formula, symmetry, system, theory, remark, mean Fermi velocity v_F [×10⁵ m/s]
SrBi3, "Pm-3m, #221", after r2SCAN structural relaxation, LAK, "without dispersion, so weakly bound layers or chains may lie too far apart", 11.5
Ca5Au2, "C2/c, #15", "structure optimized with r2SCAN, axes chosen so that a > c > b", HSE06, -, 4.98
D019 Ni3Sn, -, after r2SCAN structural relaxation, r2SCAN + spin-orbit coupling, -, 4.17
Pt3Ge2, "Cmcm, #63", "geometry optimized at the r²SCAN level, axis convention a < c < b", r²SCAN, -, 7.44
Na2CdPb, "F-43m, #216", after r2SCAN structural relaxation, r²SCAN, -, 8.32
LuPtAs, P63/mmc, r2SCAN structure, GGA-PBEsol, -, 6.55
TiNiGe, Pnma, "r2SCAN structure, axes b < a < c", HSE06, "its Fermi surface is small, so slight doping could change this greatly", 2.98
lanthanum aluminum germanide, "I41md, #109", after r2SCAN structural relaxation, r2SCAN + spin-orbit coupling, -, 4.48
Zr2CS MAX phase, P63/mmc, r2SCAN structure, GGA-PBEsol, -, 6.22
BaPd2Bi2, "P21/m, #11", "at the r2SCAN equilibrium geometry, lattice constants ordered b < a < c", GGA-PBEsol, "without dispersion, so weakly bound layers or chains may lie too far apart", 5.55
TaSe3, P21/m, "r2SCAN structure, axes b < a < c", r²SCAN, "without dispersion, so weakly bound layers or chains may lie too far apart", 2.57
Rb2Au3Tl, "Pmma, #51", "r2SCAN-relaxed structure, a < b < c", HSE06, -, 7.43
CaNi2Ge2, "I4/mmm, #139", after r2SCAN structural relaxation, HSE06, -, 7.46
LaAuIn, P-62m, r2SCAN structure, HSE06, -, 5.08
RbHg2, "Imma, #74", "r2SCAN-relaxed structure, a < b < c", GGA-PBEsol, -, 6.15
LiZnGe, "P-6m2, #187", after r2SCAN structural relaxation, GGA-PBEsol, -, 8.27
ZrCo2Si2, "I4/mmm, #139", after r2SCAN structural relaxation, LAK, -, 5.23
Cs5Hg19, "I4/m, #87", after r2SCAN structural relaxation, r2SCAN + spin-orbit coupling, -, 4.06
β′-NbRu, -, after r2SCAN structural relaxation, r2SCAN + spin-orbit coupling, the lattice has imaginary phonons at 295 K in one or more functionals, 5.62
HfV2H4, "I41/a, #88", after r2SCAN structural relaxation, LAK, -, 3.09
Ca3Al2Si2, "Immm, #71", "r2SCAN-relaxed structure, a < b < c", r²SCAN, -, 5.29
ZrNiBi, "F-43m, #216", after r2SCAN structural relaxation, r2SCAN + spin-orbit coupling, -, 4.69
LaCuAl3, "I4mm, #107", after r2SCAN structural relaxation, GGA-PBEsol, -, 7.22
LiMg2Tl, "Fm-3m, #225", after r2SCAN structural relaxation, r2SCAN + spin-orbit coupling, the lattice has imaginary phonons at 295 K in one or more functionals, 7.50